{"formula": "CO adsorbed on low-cristobalite SiO2(101) with a surface Cl density of 4.9 nm⁻²", "case": "molecular adsorption, coverage 0.61 nm⁻²", "xc": "r2SCAN+rVV10", "net Bader charge on the adsorbate [e]": 0.00, "vacuum level shift on adsorption [eV]": 0.00}